Calculated properties

Calculations on the complex formed by hafnium replacing zirconium and carbon replacing oxygen (Hf_Zr–C_O) in monoclinic zirconium oxide (charge -1, spin 1/2, on the O site with 4 Zr at a mean 2.21 Å, about C1 symmetry, nucleus: Zr with 6 O at 2.06 to 2.33 Å and 1 C at 2.19 Å, 2.19 Å from the atom with the most spin) with r2SCAN on HSE06 geometries (remark: this charge is never the stable one; the isotropic part is numerically unsure by about 3 MHz; the isotropic part lacks core polarization; in a test radical the isotropic part was over 25% off the all-electron value) yield an isotropic ⁹¹Zr hyperfine coupling a of -30.8 MHz.